Simulation summary

| Compound | Symmetry | Case | Theory | Remark | Highest-frequency Γ mode without LO–TO splitting [cm⁻¹] |
|---|---|---|---|---|---|
| GeSiO4 | P21 | -1.5% biaxial strain in the (001) plane | GGA-PBEsol | without LO-TO splitting | 1129 |
| orthorhombic MoSnSe4 | Imma, No. 74 | - | GGA-PBEsol | without LO-TO splitting | 248 |
| tetragonal Sn2GeSiO8 | I-4, No. 82 | - | GGA-PBEsol | without LO-TO splitting | 847 |
| CuAl | P-6m2 | -0.75% uniaxial strain along [0001] | EAM (force field) | without LO-TO splitting | 306 |
| TiAlN2 | P3m1 | - | PET-OMat-S (machine-learned potential) | without LO-TO splitting | 728 |
| θ-TaN | P-6m2 | -1% biaxial strain in the (0001) plane | GGA-PBEsol | without LO-TO splitting | 569 |
| orthorhombic In4Al2P5As | Pmm2, No. 25 | on the lattice of Ga4Al2P5As | GGA-PBEsol | without LO-TO splitting | 512 |
| tetragonal BaAuTeF | P4/nmm, No. 129 | - | GGA-PBEsol | without LO-TO splitting | 226 |